{"formula": "HfSnPtSe6", "sg": "#156", "case": "+1% uniaxial strain along [1-100]", "xc": "HSEsol", "remark": "doubtful: the step to a band edge, which was taken from another method's bands, may not hold here", "calculated band gap [eV]": 0.20}
{"formula": "BaPbSn2O6", "sg": "Pm", "xc": "DFT (PBEsol)", "mean electron effective mass [electron masses]": 0.22}
{"formula": "Ga3PAsSb", "sg": "#44", "xc": "DFT (PBE)", "lattice constant a [Å]": 4.120, "lattice constant b [Å]": 4.121, "lattice constant c [Å]": 17.44, "density [g/cm³]": 4.899, "mean distance to the nearest neighbour [Å]": 2.493}
{"formula": "HfZrO4", "sg": "#7", "case": "+0.75% uniaxial strain along [001]", "xc": "PET-OMat-S (machine-learned potential)", "volume [Å³ per atom]": 11.9}
{"formula": "L12 Fe3Ni", "sg": "#221", "case": "at 3 GPa", "xc": "PET-OMat-S (machine-learned potential)", "volume [Å³ per atom]": 10.2}
{"formula": "SnSi3O8", "sg": "Immm", "xc": "DFT (PBE)", "calculated band gap [eV]": 3.29}
{"formula": "HgZn4Se4Te", "sg": "Imm2", "case": "+2.4% biaxial strain in the (001) plane", "xc": "PBE+D3", "mean electron effective mass [electron masses]": 0.04}
{"formula": "PdCrO2", "sg": "C2/m", "case": "+2% biaxial strain in the (001) plane", "xc": "PET-OMat-S (machine-learned potential)", "remark": "doubtful", "volume [Å³ per atom]": 12.2}
{"formula": "ZrC", "sg": "R3m", "xc": "MACE-MPA-0 (machine-learned potential)", "lowest optical phonon at the zone centre (negative if imaginary) [cm⁻¹]": 78.77}
{"formula": "HfMoN2", "sg": "#187", "case": "-1.6% uniaxial strain along [1-100]", "xc": "DFT (PBEsol)", "volume [Å³ per atom]": 12.3}
{"formula": "RbPbBr3", "sg": "#221", "case": "at 2 GPa", "xc": "DFT (LDA)", "lowest optical phonon at the zone centre (negative if imaginary) [cm⁻¹]": -39.65}
{"formula": "Ge2SbGaTe5", "sg": "#156", "xc": "rVV10", "lattice constant a [Å]": 4.272, "lattice constant c [Å]": 17.07, "density [g/cm³]": 6.000, "mean distance to the nearest neighbour [Å]": 2.965}